crystal  symmetry  system  method  remark  formation energy [eV]
orthorhombic ordered Mg0.2Zn0.8O  Imm2, #44  neutral Zn monovacancy (V_Zn) (site 2 of 2), 30-atom supercell, referenced to the pure elements  LAK  doubtful: it includes the strain energy of another functional's geometry  6.33